Calculated properties

Ti2GeO6 (C2) | rigid-ion Morse (force field) (remark: doubtful) | G<sub>Hill</sub>: 18.61 GPa | Young's modulus (Voigt–Reuss–Hill average): 52.48 GPa | largest normal-mode wavenumber at the simulation cell's Brillouin-zone center: 1006 1/cm | mixing enthalpy with respect to P3221 GeO<sub>2</sub> and P3221 TiO<sub>2</sub>: 1.006 meV atom⁻¹ | Poisson's ratio from the Hill-averaged bulk and shear moduli: 0.410 | polycrystalline longitudinal sound velocity: 6.795 km s⁻¹